Within vdW-DF, Ca2Au3Ag (space group Fmmm) is found to have an average DOS within approximately ±0.4 eV of the Fermi level of 0.347 states/eV per atom. Within DFT-r2SCAN, a neutral oxygen vacancy defect (VO) (site 1 of 2) in barium lanthanum oxide Ba5LaO6 (space group C2/m, #12) (simulation box of 36 atoms) is found to have an average DOS within approximately ±0.4 eV of the Fermi level of 0.272 states/eV per atom. Mg5Rh4Ga2 (space group P-1) was studied in DFT-PBEsol, where its ΔE_f equals -0.50 eV/atom. The (110) surface plane of Ti4AuIn3 intermetallic (space group P4/mmm, #123) (8.3 Å thick layer) was studied in DFT-HSE06, where its work function equals 4.18 eV. Within DFT-PBEsol, the (11-20) surface of Co3Ni2Ag (space group P-6m2) (6.4 Å film) is found to have a mean nearest-neighbour (NN) spacing of 2.392 angstrom, a geometric slab thickness excluding atomic radii of 5.890 angstrom and a shortest interatomic distance of 2.322 angstrom. Tungsten at the chromium position (WCr) in chromium titanium molybdenum nitride CrTi2MoN4 (space group P3m1, #156) (substitution level 1/4) was studied in AM05, where its average DOS within approximately ±0.4 eV of the Fermi level equals 0.562 states/eV per atom. Within DFT-HSE06, lithium at the titanium position (LiTi) in TiAu4 intermetallic (space group C2/m, #12) (substitution level 1/6) is found to have an average DOS within approximately ±0.4 eV of the Fermi level of 0.238 states/eV per atom. Within DFT-PBEsol, the (010) surface plane of strontium calcium indium arsenide Sr2CaIn2As4 (space group C2/m, #12) (8.5 Å thick layer) (remark: doubtful: the gap is so narrow that the bands may be crossed or inverted) is found to have a calculated minimum vertical band gap of 0.154 eV.